Calculated properties

We ran r2SCAN on orthorhombic Y-Ag-Al compound Y$_2$Ag$_5$Al$_5$ (Pmmm) and found that its theoretical E$_{gap}$ is 0.00 eV.
When BiMnSe2 (R-3m) is calculated with r2SCAN+rVV10, the intensity reflection coefficient at 450 nm is 46 %, the intensity reflection coefficient at 550 nm is 45 %, the intensity reflection coefficient at 633 nm is 45 % and the intensity reflection coefficient at 650 nm is 46 %.
We ran r2SCAN on cubic Ca-Mg-Pd-Ag compound CaMgPdAg (F$\bar{4}$3m) and found that its lightness (L*) is 93, its CIE 1976 a* coordinate is -1, its b* coordinate in CIELAB colour space is 26 and its C* value in CIELAB color space is 26.
We ran r2SCAN on orthorhombic BaCuCrS$_3$ (barium copper chromium sulfide) (Cmcm) and found that its slope of E$_g$ versus pressure is 28.3 meV/GPa, its theoretical bandgap volume deformation potential α$_V$ is -1.93 eV, its theoretical slope of the minimum direct gap vs. ln(V/V$_0$) is -1.66 eV, its logarithmic derivative of the magnetic moment with respect to volume is 0.43 and its bulk modulus is 68.2 GPa.
We ran r2SCAN on orthorhombic Ta$_3$Si (tantalum silicide) (Pnma) and found that its average imaginary part of the interband relative permittivity (800–2500 nm) is 45.
We ran r2SCAN on monoclinic NaLi$_2$Cu$_2$O$_4$ (sodium lithium copper oxide) (C2/m) and found that its formation energy is -1.38 eV/atom.
We ran r2SCAN+rVV10 on triclinic C$_{17}$H$_{26}$N$_2$O$_9$ (P1) and found that its carbon 2p occupation number per atom is 2.6, its mean energy of the filled carbon 2p states measured from the valence band edge is -5.33 eV, its hydrogen 1s occupation number per atom is 0.6, its mean energy of the filled hydrogen 1s states measured from the valence band edge is -5.21 eV, its oxygen 2p occupation number per atom is 4.5 and its mean energy of the filled oxygen 2p states measured from the valence band edge is -3.86 eV.
When LuPt2Si2 (P4/nmm) is calculated with r2SCAN, the Lu-5d N(E$_F$) per eV per Lu atom is 0.58, the Lu-4f N(E$_F$) per eV per Lu atom is 0.002, the Pt-5d N(E$_F$) per eV per Pt atom is 0.39 and the Si-3p N(E$_F$) per eV per Si atom is 0.31.